First-principles data

HfZrCN in No. 119 by DFT-PBEsol => calculated bandgap 0.00 eV
ordered W<sub>0.625</sub>Mo<sub>0.375</sub> in No. 155 by MACE-MPA-0 (machine-learned potential) => softest optical mode frequency at q = 0 (negative if unstable) 78.10 1/cm
NbNi<sub>2</sub> in No. 139, (001) facet, 11.7-Å-thick slab by MS1 => work function φ 5.05 eV
chalcopyrite MgGeP<sub>2</sub>, Au at the Mg position, 1/10 substitution by hybrid DFT (HSE06) (remark: doubtful: a missing or small moment may come from starting with too little spin, or none) => calculated widest gap in the density of states around E<sub>F</sub> 1.296 eV, calculated HOMO-LUMO gap 0.000 eV [measured: undoped MgGeP2 (sphalerite, F-43m): band gap = 2.0 eV]
Sn3Si5C2Ge6 in P1, Al substituting for Sn (next to 1 C), 1 in 6 by DFT-PBEsol => unit-cell parameter a 3.812 Å, lattice parameter b 6.679 Å, cell length c 12.70 Å, average distance from the dopant atom to the nearest neighboring atom 1.995 Å, per-atom volume change ΔV/V<sub>0</sub> -1.895 %
Mn<sub>4</sub>FeGe<sub>3</sub> in No. 162, neutral vacant Mn site (8-fold site), 32-atom simulation cell, with respect to the elemental phases by DFT-PBEsol => formation energy E<sub>f</sub> 0.59 eV
Sc2W2C3 in C2/m, (001) surface, 10.3 Å film by hybrid DFT (HSE06) => work function φ 4.41 eV
orthorhombic YNiO<sub>3</sub> perovskite, (001) facet, 5.1-Å-thick slab by r²SCAN+rVV10 (remark: doubtful: it includes the strain energy of another functional's geometry) => surface energy γ 1.66 J m⁻²
ordered Cd<sub>0.6</sub>Zn<sub>0.4</sub>S in No. 44, (100) facet, 7.9-Å-thick slab by r²SCAN+D3(BJ) => calculated minimum vertical band gap 2.350 eV
CeNiB4 in I4/mmm, neutral Ce vacancy (21-fold site), 24-atom cell, from the pure elements by DFT-PBEsol => formation energy E<sub>f</sub> 5.28 eV
CrPd<sub>4</sub> in No. 87, (110) facet, 12.9-Å-thick slab by hybrid DFT (HSE06) (remark: not the ground state) => density of states N(E) averaged over approximately E<sub>F</sub> ± 0.2 eV 0.517 states/eV per atom, spin polarisation of the electronic states near the Fermi level 54.89 %, largest single-site spin moment (m<sub>max</sub>) 3.606 μB
θ-TaN in No. 187, (11-20) facet, 8.8-Å-thick slab by optB88-vdW (remark: doubtful: it includes the strain energy of another functional's geometry) => surface energy γ 3.45 J m⁻²
Pb<sub>2</sub>Ti<sub>3</sub>O<sub>8</sub> in No. 2, Sb at the Pb position, 1/4 substitution by r²SCAN+rVV10 => ΔE<sub>sub</sub> 1.20 eV
In<sub>3</sub>Se<sub>2</sub>S<sub>2</sub> in No. 160, neutral vacant In site (site 2 of 4), 28-atom simulation cell, with respect to the elemental phases by r²SCAN+rVV10 => formation energy E<sub>f</sub> 0.22 eV
TaNbWSi<sub>6</sub> in No. 42, neutral Ta-on-Si antisite defect (next to 1 Nb, 5 Si, 1 Ta and 3 W), 27-atom simulation cell, with respect to the elemental phases by DFT (r2SCAN) => formation energy E<sub>f</sub> 1.87 eV
PbAt<sub>2</sub> in No. 166, 2D slab, 3 monolayers by TASK => effective mass of electrons 0.24 mₑ